Computed values

Within PET-MAD-S 1.6 (machine-learned potential), ordered Zr₀.₅Hf₀.₅O₂ [P4̄m2, tetragonal] ((001) plane strained biaxially by +2%, remaining dimensions unchanged) is found to have an energy difference ΔE with respect to the unstrained lattice of 16.46 meV/atom and an average in-plane stress (σ_xx + σ_yy)/2 (tensile > 0) of 11.30 GPa. Zn₃PSb [Pmm2, orthorhombic] was studied in GGA-PBE, where its DOS near E_F (about ±0.2 eV) equals 0.174 states/eV per atom. HfGeSi₄N₈ [Pm, monoclinic] was studied in r²SCAN, where its V/N equals 11.7 A^3/atom. Bi₂AlFeO₆ [R3, rhombohedral] was studied in WC (remark: not the ground state), where its minimum optical phonon frequency ω_min at the Γ point (imaginary modes negative) equals 99.09 cm⁻¹. ordered Ge₀.₃Si₀.₇ [Imm2, orthorhombic] (+1.5% (001) biaxial strain) was studied in rVV10, where its electron effective mass equals 0.27 m_e. Within r²SCAN, InPt [Pm-3m] (remark: without LO-TO splitting) is found to have a highest phonon wavenumber at q = 0 (without LO–TO splitting) of 126 cm⁻¹. Co₂FeCd [Fm3̄m, cubic] was studied in LDA (VWN), where its net magnetic moment μ equals 1.33 Bohr magnetons per atom. Sr₂ZrSnO₆ [I4/m, tetragonal] (+0.75% (100) biaxial strain) was studied in MACE-MPA-0 (machine-learned potential), where its energy difference ΔE with respect to the unstrained lattice equals 1.387 meV/atom and its average in-plane stress (σ_xx + σ_yy)/2 (tensile > 0) equals 2.083 GPa.